DFT (PBEsol) predicts that orthorhombic Al₃GaSbAs₃ [Pmm2] (remark: doubtful) has a direction-averaged hole mass mh (harmonic mean) of 0.324 mₑ.

DFT (PBEsol) predicts that monoclinic CdZnMg₄As₄ [Cm] has a direction-averaged hole mass mh (harmonic mean) of 0.362 mₑ, a VRH shear modulus G of 20.36 GPa, a Young's modulus (Voigt–Reuss–Hill average) of 54.26 GPa, a Poisson's ratio (Hill) of 0.333 and a longitudinal wave speed cL in a polycrystal of 4.169 km s⁻¹.

optB88-vdW predicts that GaBNAs [Amm2] has a direction-averaged hole mass mh (harmonic mean) of 0.290 mₑ.

r2SCAN+rVV10 gives PbZn4SSe4 [I-4m2] a direction-averaged hole mass mh (harmonic mean) of 0.779 mₑ.